First-principles data

DD-PBE0 on HSE06 geometries run on monoclinic Ga2O3, Sr incorporated on the Ga sublattice (Sr_Ga), charge +2, spin 3/2, on the Ga site with 6 O at a mean 2.00 Å, about Cs symmetry, nucleus: Sr with 7 O at 2.33 to 2.76 Å, part of the defect, 2.38 Å from the atom with the most spin (remark: a lower, rearranged state exists; a state with opposed spins is lower; the ground state is unsure) finished: ⁸⁷Sr quadrupole coupling e²Qq/h = -40.1 MHz, Voronoi spin population of the atom = 0.018 electrons
PBEsol on HSE06 geometries run on hexagonal La2O3, Sr incorporated on the La sublattice complexed with Y incorporated on the La sublattice (Sr_La–Y_La), charge 0, spin 1/2, about C1 symmetry, nucleus: Sr with 7 O at 2.42 to 2.88 Å, part of the defect, 2.72 Å from the atom with the most spin (remark: a lower, rearranged state exists) finished: ⁸⁷Sr quadrupole coupling e²Qq/h = 50.9 MHz, Voronoi spin population of the atom = -0.004 electrons
DD-PBE0 on HSE06 geometries run on baddeleyite (O2Zr), Cl incorporated on the O sublattice complexed with Sr incorporated on the Zr sublattice (Cl_O–Sr_Zr), charge -2, spin 1/2, on the O site with 3 Zr at a mean 2.09 Å, about C1 symmetry, nucleus: Sr with 6 O at 2.28 to 2.52 Å and 1 Cl at 2.74 Å, part of the defect, 3.64 Å from the atom with the most spin finished: ⁸⁷Sr quadrupole coupling e²Qq/h = 56.4 MHz, Voronoi spin population of the atom = 0.001 electrons
DD-PBE0 on HSE06 geometries run on HfZrO4 (Pc), Sr on Hf's site next to interstitial H, polar orthorhombic phase, Hf and Zr in alternate (001) planes, charge 0, spin 1/2, about C1 symmetry, nucleus: Sr with 8 O at 2.30 to 3.03 Å and 1 H at 2.81 Å, part of the defect, 2.32 Å from the atom with the most spin (remark: this charge is never the stable one) finished: ⁸⁷Sr quadrupole coupling e²Qq/h = -48.2 MHz, Voronoi spin population of the atom = 0.022 electrons